Relaxed structures from a DFT study of the reaction O-H* + SnCl4 → O-SnCl3* + HCl (first ligand exchange) on hydroxylated wurtzite ZnO(0001), with 5.6 bridging OH per nm²

They can include metastable forms, forms that only their symmetry keeps from distorting, and reference structures, such as a clean host or a free molecule. Many lattices were held, and may come from another functional. Learned potentials proposed many of the starting structures, and made any amorphous part.

A slab (4 Cl, 12 H, 54 O, 1 Sn and 48 Zn atoms), relaxed in r2SCAN+rVV10 with the first 54 atoms held:
119
Lattice="11.174 0 0 -5.587 9.677 0 0 0 27.5" pbc="T T F"
H 0.863 1.576 6
H 6.45 1.576 6
H 0.863 4.802 6
H 6.45 4.801 6
H 0.863 8.027 6
H 6.45 8.027 6
O 0.86 1.577 6.964
O 6.447 1.577 6.964
O 3.672 3.197 6.997
O 9.259 3.197 6.997
O 0.86 4.803 6.964
O 6.447 4.803 6.964
O -1.915 6.423 6.997
O 3.672 6.423 6.997
O 0.86 8.028 6.964
O 6.447 8.029 6.964
O -1.915 9.648 6.997
O 3.672 9.649 6.997
Zn 4.475 1.585 7.592
Zn 10.062 1.585 7.592
Zn 1.898 3.19 7.625
Zn 7.486 3.19 7.625
Zn -1.112 4.81 7.592
Zn 4.475 4.81 7.592
Zn -3.689 6.416 7.625
Zn 1.899 6.416 7.625
Zn -1.112 8.036 7.592
Zn 4.475 8.036 7.592
Zn -3.689 9.642 7.625
Zn 1.898 9.642 7.625
O 4.606 1.587 9.586
O 10.193 1.587 9.586
O 1.751 3.179 9.559
O 7.339 3.179 9.559
O -0.981 4.812 9.586
O 4.606 4.812 9.586
O 1.752 6.405 9.559
O 7.339 6.405 9.559
O -0.981 8.038 9.586
O 4.606 8.038 9.586
O -3.836 9.63 9.559
O 1.751 9.63 9.559
Zn 3.638 3.2 10.166
Zn 9.225 3.2 10.166
Zn -1.949 6.425 10.166
Zn 3.638 6.425 10.166
Zn -1.949 9.651 10.166
Zn 3.638 9.651 10.166
Zn 0.864 1.565 10.272
Zn 6.451 1.565 10.272
Zn 0.864 4.791 10.272
Zn 6.451 4.79 10.272
Zn 0.864 8.016 10.272
Zn 6.451 8.016 10.272
O 3.604 3.184 12.132
O 9.183 3.215 12.13
O -1.976 6.453 12.136
O -2.013 9.606 12.134
O 3.602 9.651 12.129
O 0.868 1.58 12.219
O 6.473 1.604 12.224
O 0.887 4.771 12.238
O 6.468 4.833 12.235
O 3.597 6.382 12.15
O 6.43 8.028 12.212
O 0.901 8.012 12.253
Zn 4.546 1.55 12.662
Zn 10.139 1.597 12.718
Zn -1.031 4.83 12.709
Zn 4.535 8.021 12.727
Zn 4.569 4.778 12.758
Zn -1.009 8.04 12.779
Zn 7.382 3.225 12.927
Zn 1.791 6.372 12.941
Zn 7.384 6.459 12.928
Zn -3.845 9.632 12.924
Zn 1.793 9.663 12.901
Zn 1.805 3.154 12.954
O 4.555 1.452 14.581
O 10.072 1.633 14.645
O -1.046 4.883 14.637
O 4.572 4.683 14.712
O 4.432 7.998 14.653
O -0.94 8.071 14.739
O 7.367 0.052 14.904
O 1.853 3.094 14.949
O 7.379 3.29 14.937
O 7.398 6.534 14.906
O -3.897 9.626 14.892
O 1.779 6.301 14.991
Zn -2.016 9.612 15.288
Zn 6.333 1.671 15.404
Zn 3.76 3.046 15.394
Zn -1.871 3.271 15.377
Zn 3.706 6.332 15.375
Zn -1.9 6.454 15.437
Zn 0.882 8.009 15.434
Zn 3.697 9.668 15.356
Zn 0.715 4.676 15.498
Zn 6.375 4.95 15.505
Zn 0.651 1.552 15.606
Zn 6.205 8.052 15.654
O -0.245 3.274 16.687
O 5.252 6.357 16.682
O 5.25 9.666 16.702
O 5.093 2.415 16.883
O -0.885 6.441 17.1
O 3.968 0.048 17.287
H 4.51 0.88 17.388
H 5.427 2.987 17.583
H -0.385 3.497 17.614
H 5.209 6.381 17.643
Cl 1.381 8.555 17.731
H 5.165 9.646 17.66
Cl 7.656 4.411 17.918
H 7.706 5.751 18.144
Sn -1.079 8.008 18.191
Cl -3.572 7.649 18.371
Cl -0.762 8.17 20.479

A slab (4 Cl, 12 H, 54 O, 1 Sn and 48 Zn atoms), relaxed in r2SCAN+rVV10 with the first 54 atoms held:
119
Lattice="11.174 0 0 -5.587 9.677 0 0 0 27.5" pbc="T T F"
H 0.863 1.576 6
H 6.45 1.576 6
H 0.863 4.802 6
H 6.45 4.801 6
H 0.863 8.027 6
H 6.45 8.027 6
O 0.86 1.577 6.964
O 6.447 1.577 6.964
O 3.672 3.197 6.997
O 9.259 3.197 6.997
O 0.86 4.803 6.964
O 6.447 4.803 6.964
O -1.915 6.423 6.997
O 3.672 6.423 6.997
O 0.86 8.028 6.964
O 6.447 8.029 6.964
O -1.915 9.648 6.997
O 3.672 9.649 6.997
Zn 4.475 1.585 7.592
Zn 10.062 1.585 7.592
Zn 1.898 3.19 7.625
Zn 7.486 3.19 7.625
Zn -1.112 4.81 7.592
Zn 4.475 4.81 7.592
Zn -3.689 6.416 7.625
Zn 1.899 6.416 7.625
Zn -1.112 8.036 7.592
Zn 4.475 8.036 7.592
Zn -3.689 9.642 7.625
Zn 1.898 9.642 7.625
O 4.606 1.587 9.586
O 10.193 1.587 9.586
O 1.751 3.179 9.559
O 7.339 3.179 9.559
O -0.981 4.812 9.586
O 4.606 4.812 9.586
O 1.752 6.405 9.559
O 7.339 6.405 9.559
O -0.981 8.038 9.586
O 4.606 8.038 9.586
O -3.836 9.63 9.559
O 1.751 9.63 9.559
Zn 3.638 3.2 10.166
Zn 9.225 3.2 10.166
Zn -1.949 6.425 10.166
Zn 3.638 6.425 10.166
Zn -1.949 9.651 10.166
Zn 3.638 9.651 10.166
Zn 0.864 1.565 10.272
Zn 6.451 1.565 10.272
Zn 0.864 4.791 10.272
Zn 6.451 4.79 10.272
Zn 0.864 8.016 10.272
Zn 6.451 8.016 10.272
O 9.164 3.214 12.125
O 3.577 6.39 12.143
O -1.997 6.456 12.142
O -1.972 9.628 12.136
O 3.624 9.676 12.117
O 0.873 1.572 12.229
O 6.446 1.615 12.232
O 3.618 3.146 12.159
O 0.908 4.776 12.245
O 6.459 4.797 12.225
O 0.906 8.02 12.238
O 6.426 7.991 12.205
Zn 10.134 1.621 12.726
Zn -1.03 4.821 12.656
Zn 4.561 4.785 12.739
Zn 4.524 8.026 12.7
Zn 4.564 1.538 12.813
Zn -0.999 8.042 12.756
Zn -3.812 9.593 12.842
Zn 7.391 0.005 12.863
Zn 1.815 3.153 12.942
Zn 7.346 6.404 12.946
Zn 7.371 3.212 12.986
Zn 1.782 6.402 12.964
O -0.998 4.886 14.575
O 4.402 8.049 14.618
O 10.135 1.712 14.666
O 4.5 4.751 14.669
O -0.917 8.046 14.714
O 7.434 0.093 14.816
O 4.541 1.404 14.777
O -3.852 9.513 14.798
O 7.34 6.433 14.926
O 1.828 3.065 14.994
O 7.412 3.261 14.973
O 1.74 6.38 15.038
Zn -1.922 6.453 15.231
Zn 9.308 0.056 15.343
Zn 0.753 1.43 15.409
Zn 3.766 3.102 15.398
Zn -1.865 3.322 15.412
Zn 0.754 4.686 15.437
Zn 3.684 6.388 15.367
Zn -2.017 9.508 15.403
Zn 6.17 8.003 15.547
Zn 0.884 8.142 15.475
Zn 6.365 1.637 15.601
Zn 6.266 4.828 15.719
O 10.919 0.07 16.629
O 5.323 3.12 16.727
O 5.227 6.459 16.67
O -0.489 3.845 16.856
O -1.204 6.409 17.13
H -1.033 5.443 17.292
O -2.194 8.954 17.399
Cl 0.823 9.4 17.489
H -0.26 3.315 17.627
H 5.225 6.537 17.632
H -1.258 9.153 17.637
H 5.377 9.632 17.586
H 5.277 3.071 17.688
Cl 7.584 4.998 18.277
Sn -2.545 7.202 18.434
Cl -4.615 8.119 19.186
Cl -1.27 7.276 20.359

A slab (4 Cl, 12 H, 54 O, 1 Sn and 48 Zn atoms), relaxed in r2SCAN+rVV10 with the first 54 atoms held:
119
Lattice="11.174 0 0 -5.587 9.677 0 0 0 27.5" pbc="T T F"
H 0.863 1.576 6
H 6.45 1.576 6
H 0.863 4.802 6
H 6.45 4.801 6
H 0.863 8.027 6
H 6.45 8.027 6
O 0.86 1.577 6.964
O 6.447 1.577 6.964
O 3.672 3.197 6.997
O 9.259 3.197 6.997
O 0.86 4.803 6.964
O 6.447 4.803 6.964
O -1.915 6.423 6.997
O 3.672 6.423 6.997
O 0.86 8.028 6.964
O 6.447 8.029 6.964
O -1.915 9.648 6.997
O 3.672 9.649 6.997
Zn 4.475 1.585 7.592
Zn 10.062 1.585 7.592
Zn 1.898 3.19 7.625
Zn 7.486 3.19 7.625
Zn -1.112 4.81 7.592
Zn 4.475 4.81 7.592
Zn -3.689 6.416 7.625
Zn 1.899 6.416 7.625
Zn -1.112 8.036 7.592
Zn 4.475 8.036 7.592
Zn -3.689 9.642 7.625
Zn 1.898 9.642 7.625
O 4.606 1.587 9.586
O 10.193 1.587 9.586
O 1.751 3.179 9.559
O 7.339 3.179 9.559
O -0.981 4.812 9.586
O 4.606 4.812 9.586
O 1.752 6.405 9.559
O 7.339 6.405 9.559
O -0.981 8.038 9.586
O 4.606 8.038 9.586
O -3.836 9.63 9.559
O 1.751 9.63 9.559
Zn 3.638 3.2 10.166
Zn 9.225 3.2 10.166
Zn -1.949 6.425 10.166
Zn 3.638 6.425 10.166
Zn -1.949 9.651 10.166
Zn 3.638 9.651 10.166
Zn 0.864 1.565 10.272
Zn 6.451 1.565 10.272
Zn 0.864 4.791 10.272
Zn 6.451 4.79 10.272
Zn 0.864 8.016 10.272
Zn 6.451 8.016 10.272
O 3.626 3.194 12.129
O 9.2 3.228 12.121
O -2.013 9.6 12.14
O 3.616 9.672 12.138
O 0.853 1.58 12.219
O 6.477 1.584 12.209
O 0.879 4.774 12.249
O 6.463 4.837 12.213
O -1.964 6.441 12.156
O 3.602 6.382 12.154
O 6.424 8.03 12.206
O 0.903 8.015 12.267
Zn 4.556 1.552 12.648
Zn 4.531 8.029 12.728
Zn 10.13 1.626 12.775
Zn -1.033 4.814 12.772
Zn 4.585 4.787 12.786
Zn -1.007 8.039 12.78
Zn 1.819 3.148 12.918
Zn 7.386 3.224 12.883
Zn 1.801 6.37 12.941
Zn 7.369 6.45 12.908
Zn -3.856 9.633 12.913
Zn 1.812 9.669 12.905
O 4.576 1.437 14.564
O 10.049 1.706 14.704
O 4.617 4.705 14.742
O -1.017 4.878 14.725
O 4.412 8.018 14.653
O 7.359 3.271 14.823
O -0.942 8.06 14.777
O 7.383 0.041 14.923
O 1.914 3.065 14.895
O 7.376 6.549 14.873
O -3.916 9.629 14.879
O 1.796 6.298 15.005
Zn -2.033 9.63 15.245
Zn -1.926 6.466 15.334
Zn 9.302 0.026 15.363
Zn 6.361 1.687 15.375
Zn 3.813 3.055 15.366
Zn 0.8 4.611 15.441
Zn 3.745 6.339 15.391
Zn 0.908 8.024 15.393
Zn 0.659 1.567 15.625
Zn 9.244 3.307 15.565
Zn 6.449 4.93 15.599
Zn 6.192 8.056 15.641
O -0.069 3.257 16.718
O 5.31 6.4 16.696
O 5.25 9.672 16.703
O 5.126 2.389 16.873
O 3.8 0.225 17.258
H 4.418 1.031 17.319
O -1.446 6.581 17.345
H 5.539 2.944 17.548
Cl 7.906 4.191 17.542
H -0.127 3.349 17.675
H -2.082 5.921 17.712
H 5.341 6.439 17.658
Cl 0.988 8.369 17.747
H 5.205 9.629 17.664
Sn -1.475 8.301 18.384
Cl -3.83 8.052 18.742
Cl -0.871 8.468 20.61

A slab (4 Cl, 12 H, 54 O, 1 Sn and 48 Zn atoms), relaxed in r2SCAN+rVV10 with the first 54 atoms held:
119
Lattice="11.174 0 0 -5.587 9.677 0 0 0 27.5" pbc="T T F"
H 0.863 1.576 6
H 6.45 1.576 6
H 0.863 4.802 6
H 6.45 4.801 6
H 0.863 8.027 6
H 6.45 8.027 6
O 0.86 1.577 6.964
O 6.447 1.577 6.964
O 3.672 3.197 6.997
O 9.259 3.197 6.997
O 0.86 4.803 6.964
O 6.447 4.803 6.964
O -1.915 6.423 6.997
O 3.672 6.423 6.997
O 0.86 8.028 6.964
O 6.447 8.029 6.964
O -1.915 9.648 6.997
O 3.672 9.649 6.997
Zn 4.475 1.585 7.592
Zn 10.062 1.585 7.592
Zn 1.898 3.19 7.625
Zn 7.486 3.19 7.625
Zn -1.112 4.81 7.592
Zn 4.475 4.81 7.592
Zn -3.689 6.416 7.625
Zn 1.899 6.416 7.625
Zn -1.112 8.036 7.592
Zn 4.475 8.036 7.592
Zn -3.689 9.642 7.625
Zn 1.898 9.642 7.625
O 4.606 1.587 9.586
O 10.193 1.587 9.586
O 1.751 3.179 9.559
O 7.339 3.179 9.559
O -0.981 4.812 9.586
O 4.606 4.812 9.586
O 1.752 6.405 9.559
O 7.339 6.405 9.559
O -0.981 8.038 9.586
O 4.606 8.038 9.586
O -3.836 9.63 9.559
O 1.751 9.63 9.559
Zn 3.638 3.2 10.166
Zn 9.225 3.2 10.166
Zn -1.949 6.425 10.166
Zn 3.638 6.425 10.166
Zn -1.949 9.651 10.166
Zn 3.638 9.651 10.166
Zn 0.864 1.565 10.272
Zn 6.451 1.565 10.272
Zn 0.864 4.791 10.272
Zn 6.451 4.79 10.272
Zn 0.864 8.016 10.272
Zn 6.451 8.016 10.272
O 3.603 3.174 12.125
O 9.178 3.21 12.139
O -1.978 6.441 12.133
O 3.594 6.398 12.147
O -2.008 9.607 12.131
O 3.589 9.644 12.14
O 0.862 1.57 12.22
O 6.486 1.599 12.234
O 0.893 4.772 12.239
O 6.455 4.813 12.237
O 0.918 8.021 12.242
O 6.416 8.039 12.207
Zn 4.557 1.549 12.667
Zn 10.133 1.582 12.719
Zn -1.024 4.821 12.701
Zn 4.541 4.786 12.738
Zn -0.991 8.038 12.74
Zn 4.528 8.027 12.765
Zn 1.806 3.144 12.935
Zn 7.379 3.218 12.946
Zn 7.363 6.459 12.879
Zn -3.837 9.626 12.93
Zn 1.791 6.386 12.955
Zn 1.789 9.658 12.952
O 4.57 1.461 14.581
O 10.069 1.615 14.65
O -1.025 4.865 14.64
O 4.518 4.7 14.686
O -0.896 8.022 14.683
O 4.447 8 14.695
O 7.367 6.528 14.847
O 1.849 3.059 14.931
O -3.857 9.609 14.896
O 7.36 0.055 14.972
O 7.385 3.316 14.993
O 1.778 6.298 14.985
Zn -1.932 6.47 15.28
Zn -1.968 9.574 15.271
Zn 3.754 3.046 15.397
Zn -1.856 3.252 15.363
Zn 0.767 4.649 15.436
Zn 6.326 4.956 15.426
Zn 3.703 6.347 15.414
Zn 3.688 9.658 15.41
Zn 6.321 1.673 15.463
Zn 0.661 1.528 15.585
Zn 0.861 8.018 15.552
Zn 6.239 8.052 15.698
O 10.852 0.016 16.709
O -0.252 3.324 16.699
O 5.335 6.304 16.682
O 5.082 2.516 16.861
O -1.148 6.579 17.093
O -1.174 9.505 17.074
H 4.613 0.728 17.406
H -1.099 5.765 17.613
H 5.366 6.332 17.645
H 5.319 3.013 17.651
H -0.272 3.331 17.663
H 5.236 9.659 17.671
Cl 1.458 8.052 17.805
Cl -3.595 8.037 18.393
Sn -1.151 8.078 18.55
Cl 4.792 0.11 20.136
Cl -0.831 6.253 20.057

A slab (4 Cl, 12 H, 54 O, 1 Sn and 48 Zn atoms), relaxed in r2SCAN+rVV10 with the first 54 atoms held:
119
Lattice="11.174 0 0 -5.587 9.677 0 0 0 27.5" pbc="T T F"
H 0.863 1.576 6
H 6.45 1.576 6
H 0.863 4.802 6
H 6.45 4.801 6
H 0.863 8.027 6
H 6.45 8.027 6
O 0.86 1.577 6.964
O 6.447 1.577 6.964
O 3.672 3.197 6.997
O 9.259 3.197 6.997
O 0.86 4.803 6.964
O 6.447 4.803 6.964
O -1.915 6.423 6.997
O 3.672 6.423 6.997
O 0.86 8.028 6.964
O 6.447 8.029 6.964
O -1.915 9.648 6.997
O 3.672 9.649 6.997
Zn 4.475 1.585 7.592
Zn 10.062 1.585 7.592
Zn 1.898 3.19 7.625
Zn 7.486 3.19 7.625
Zn -1.112 4.81 7.592
Zn 4.475 4.81 7.592
Zn -3.689 6.416 7.625
Zn 1.899 6.416 7.625
Zn -1.112 8.036 7.592
Zn 4.475 8.036 7.592
Zn -3.689 9.642 7.625
Zn 1.898 9.642 7.625
O 4.606 1.587 9.586
O 10.193 1.587 9.586
O 1.751 3.179 9.559
O 7.339 3.179 9.559
O -0.981 4.812 9.586
O 4.606 4.812 9.586
O 1.752 6.405 9.559
O 7.339 6.405 9.559
O -0.981 8.038 9.586
O 4.606 8.038 9.586
O -3.836 9.63 9.559
O 1.751 9.63 9.559
Zn 3.638 3.2 10.166
Zn 9.225 3.2 10.166
Zn -1.949 6.425 10.166
Zn 3.638 6.425 10.166
Zn -1.949 9.651 10.166
Zn 3.638 9.651 10.166
Zn 0.864 1.565 10.272
Zn 6.451 1.565 10.272
Zn 0.864 4.791 10.272
Zn 6.451 4.79 10.272
Zn 0.864 8.016 10.272
Zn 6.451 8.016 10.272
O 3.593 3.174 12.147
O 9.198 3.216 12.133
O -2.005 6.382 12.131
O 3.59 6.42 12.139
O -1.982 9.628 12.125
O 3.589 9.663 12.139
O 0.893 1.55 12.239
O 6.454 1.592 12.236
O 0.918 4.799 12.241
O 6.419 4.818 12.207
O 6.448 8.024 12.22
O 0.901 8.054 12.234
Zn 4.542 1.562 12.743
Zn 10.151 1.593 12.704
Zn -0.99 4.811 12.743
Zn -1.027 8.002 12.667
Zn 4.543 8.036 12.719
Zn 4.531 4.8 12.761
Zn 7.364 3.236 12.876
Zn 7.342 6.407 12.93
Zn -3.781 9.598 12.934
Zn 1.79 9.676 12.946
Zn 1.788 3.165 12.954
Zn 1.79 6.436 12.951
O 10.149 1.649 14.642
O -1.018 7.918 14.581
O 4.482 8.075 14.65
O 4.518 1.481 14.69
O -0.895 4.805 14.685
O 4.445 4.782 14.691
O 7.367 3.31 14.843
O 7.319 6.392 14.895
O -3.738 9.518 14.93
O 7.384 0.098 14.994
O 1.78 3.081 14.984
O 1.773 6.516 14.971
Zn 9.241 3.256 15.281
Zn -1.967 6.356 15.275
Zn 9.318 0.036 15.363
Zn 0.768 1.435 15.437
Zn 6.327 1.74 15.426
Zn 3.704 3.13 15.414
Zn 3.689 6.439 15.409
Zn -1.836 9.502 15.399
Zn 0.865 4.802 15.548
Zn 0.731 8.132 15.463
Zn 6.25 7.988 15.584
Zn 6.236 4.837 15.69
O 10.925 0.108 16.699
O 5.338 3.091 16.681
O 5.265 6.475 16.706
O -0.509 8.977 16.86
O -1.151 3.362 17.094
O -1.171 6.291 17.076
H -0.972 7.191 17.409
H -1.113 2.548 17.616
H 5.372 3.124 17.644
H -0.273 9.481 17.646
H 10.91 0.117 17.663
H 5.237 6.437 17.668
Cl 1.46 4.835 17.802
Cl 7.585 4.826 18.408
Sn -1.145 4.864 18.552
Cl -0.816 3.039 20.053
Cl -0.775 6.578 20.132

A slab (4 Cl, 12 H, 54 O, 1 Sn and 48 Zn atoms), relaxed in r2SCAN+rVV10 with the first 54 atoms held:
119
Lattice="11.174 0 0 -5.587 9.677 0 0 0 27.5" pbc="T T F"
H 0.863 1.576 6
H 6.45 1.576 6
H 0.863 4.802 6
H 6.45 4.801 6
H 0.863 8.027 6
H 6.45 8.027 6
O 0.86 1.577 6.964
O 6.447 1.577 6.964
O 3.672 3.197 6.997
O 9.259 3.197 6.997
O 0.86 4.803 6.964
O 6.447 4.803 6.964
O -1.915 6.423 6.997
O 3.672 6.423 6.997
O 0.86 8.028 6.964
O 6.447 8.029 6.964
O -1.915 9.648 6.997
O 3.672 9.649 6.997
Zn 4.475 1.585 7.592
Zn 10.062 1.585 7.592
Zn 1.898 3.19 7.625
Zn 7.486 3.19 7.625
Zn -1.112 4.81 7.592
Zn 4.475 4.81 7.592
Zn -3.689 6.416 7.625
Zn 1.899 6.416 7.625
Zn -1.112 8.036 7.592
Zn 4.475 8.036 7.592
Zn -3.689 9.642 7.625
Zn 1.898 9.642 7.625
O 4.606 1.587 9.586
O 10.193 1.587 9.586
O 1.751 3.179 9.559
O 7.339 3.179 9.559
O -0.981 4.812 9.586
O 4.606 4.812 9.586
O 1.752 6.405 9.559
O 7.339 6.405 9.559
O -0.981 8.038 9.586
O 4.606 8.038 9.586
O -3.836 9.63 9.559
O 1.751 9.63 9.559
Zn 3.638 3.2 10.166
Zn 9.225 3.2 10.166
Zn -1.949 6.425 10.166
Zn 3.638 6.425 10.166
Zn -1.949 9.651 10.166
Zn 3.638 9.651 10.166
Zn 0.864 1.565 10.272
Zn 6.451 1.565 10.272
Zn 0.864 4.791 10.272
Zn 6.451 4.79 10.272
Zn 0.864 8.016 10.272
Zn 6.451 8.016 10.272
O 3.603 3.155 12.14
O 9.209 3.226 12.131
O 3.588 6.399 12.128
O -2.004 9.62 12.137
O 3.594 9.652 12.125
O 0.887 1.574 12.219
O 6.458 1.615 12.242
O 0.896 4.764 12.23
O 6.449 4.819 12.213
O -1.988 6.429 12.152
O 6.435 8.033 12.214
O 0.889 8.026 12.264
Zn 4.539 1.541 12.744
Zn 10.155 1.59 12.693
Zn 4.544 4.784 12.715
Zn 4.535 8.021 12.715
Zn -1.002 4.829 12.751
Zn -1.035 8.04 12.761
Zn 7.382 0.003 12.899
Zn 7.401 3.245 12.897
Zn 1.792 6.367 12.932
Zn 7.345 6.432 12.918
Zn -3.826 9.632 12.943
Zn 1.803 3.156 12.974
O 10.106 1.606 14.61
O 4.509 4.733 14.643
O 4.418 8.005 14.638
O 4.554 1.429 14.695
O -0.96 4.901 14.694
O -0.991 8.053 14.727
O 7.376 0.102 14.931
O 7.457 3.334 14.894
O 1.777 6.314 14.946
O 7.302 6.458 14.891
O -3.864 9.603 14.907
O 1.857 3.088 14.97
Zn -1.819 3.253 15.337
Zn -1.975 6.454 15.277
Zn 0.881 8.031 15.286
Zn 3.713 9.674 15.345
Zn 6.367 1.757 15.368
Zn 3.754 3.093 15.384
Zn 3.692 6.353 15.385
Zn -1.994 9.576 15.458
Zn 0.666 1.523 15.617
Zn 0.786 4.66 15.633
Zn 6.258 4.851 15.581
Zn 6.193 8.029 15.595
O -0.287 3.132 16.678
O 5.398 3.085 16.671
O 5.282 6.376 16.708
O 5.259 9.617 16.699
O -1.617 6.452 17.226
O 0.87 8.27 17.239
H 0.911 9.197 17.507
H 5.292 2.926 17.615
H -0.315 3.306 17.626
H 5.144 6.36 17.661
H 5.168 9.619 17.658
H -2.344 6.146 17.787
Cl -1.896 9.536 17.801
Cl 1.188 5.46 18.215
Sn -0.368 7.359 18.599
Cl -1.905 6.436 20.172
Cl 0.721 8.669 20.238

A slab (4 Cl, 12 H, 54 O, 1 Sn and 48 Zn atoms), relaxed in r2SCAN+rVV10 with the first 54 atoms held:
119
Lattice="11.174 0 0 -5.587 9.677 0 0 0 27.5" pbc="T T F"
H 0.863 1.576 6
H 6.45 1.576 6
H 0.863 4.802 6
H 6.45 4.802 6
H 0.863 8.027 6
H 6.45 8.027 6
O 0.86 1.577 6.964
O 6.447 1.577 6.964
O 3.672 3.197 6.997
O 9.259 3.197 6.997
O 0.86 4.803 6.964
O 6.447 4.803 6.964
O -1.915 6.423 6.997
O 3.672 6.423 6.997
O 0.86 8.028 6.964
O 6.447 8.029 6.964
O -1.915 9.648 6.997
O 3.672 9.648 6.997
Zn 4.475 1.585 7.592
Zn 10.062 1.585 7.592
Zn 1.898 3.19 7.626
Zn 7.486 3.19 7.626
Zn -1.112 4.81 7.592
Zn 4.475 4.81 7.592
Zn -3.688 6.416 7.626
Zn 1.898 6.416 7.626
Zn -1.112 8.036 7.592
Zn 4.475 8.036 7.592
Zn -3.688 9.642 7.626
Zn 1.898 9.642 7.626
O 4.606 1.587 9.586
O 10.193 1.587 9.586
O 1.752 3.179 9.559
O 7.339 3.179 9.559
O -0.981 4.812 9.586
O 4.606 4.812 9.586
O 1.752 6.405 9.559
O 7.339 6.405 9.559
O -0.981 8.038 9.586
O 4.606 8.038 9.586
O -3.836 9.63 9.559
O 1.752 9.63 9.559
Zn 3.638 3.2 10.166
Zn 9.225 3.2 10.166
Zn -1.949 6.425 10.166
Zn 3.638 6.425 10.166
Zn -1.949 9.651 10.166
Zn 3.638 9.651 10.166
Zn 0.864 1.565 10.272
Zn 6.451 1.565 10.272
Zn 0.864 4.791 10.272
Zn 6.451 4.79 10.272
Zn 0.864 8.016 10.272
Zn 6.451 8.016 10.272
O 3.592 3.166 12.143
O 9.193 3.215 12.128
O 3.591 6.409 12.137
O -1.996 6.456 12.129
O -1.969 9.618 12.133
O 3.594 9.674 12.147
O 0.863 1.565 12.235
O 6.48 1.602 12.243
O 0.902 4.771 12.234
O 6.447 4.798 12.216
O 0.92 8.028 12.248
O 6.411 8.008 12.2
Zn 4.565 1.561 12.716
Zn -1.024 4.837 12.677
Zn 4.545 4.795 12.723
Zn 4.523 8.038 12.745
Zn 10.129 1.608 12.753
Zn -0.989 8.026 12.757
Zn 7.395 3.231 12.938
Zn 7.345 6.419 12.905
Zn -3.811 9.592 12.853
Zn 1.793 3.153 12.951
Zn 1.794 6.386 12.952
Zn 1.793 9.666 12.956
O -1.007 4.933 14.591
O 4.567 1.485 14.661
O 10.11 1.688 14.704
O 4.486 4.748 14.655
O -0.903 8.024 14.708
O 4.414 8.052 14.673
O -3.818 9.515 14.81
O 7.446 3.32 14.933
O 7.305 6.444 14.858
O 7.371 0.078 14.991
O 1.804 3.054 15
O 1.78 6.314 14.973
Zn -1.98 6.477 15.281
Zn -1.943 9.571 15.299
Zn 9.3 0.036 15.416
Zn 0.753 1.407 15.424
Zn 6.365 1.731 15.443
Zn 3.738 3.11 15.377
Zn -1.827 3.348 15.414
Zn 3.697 6.385 15.408
Zn 0.742 4.7 15.481
Zn 0.868 8.029 15.528
Zn 6.26 4.853 15.585
Zn 6.219 7.995 15.62
O 10.953 0.039 16.668
O 5.345 3.043 16.701
O 5.292 6.372 16.687
O -0.506 3.897 16.87
O -1.634 6.492 17.207
O -1.646 9.401 17.23
H -1.221 5.647 17.476
H 5.321 6.446 17.649
H 5.437 9.646 17.629
H 4.129 0.532 17.729
H 5.325 3.008 17.664
H -0.268 3.421 17.673
Cl 1.14 7.974 17.789
Sn -1.488 7.911 18.683
Cl -3.896 7.925 18.904
Cl 4.63 0.063 20.12
Cl -0.874 6.188 20.176
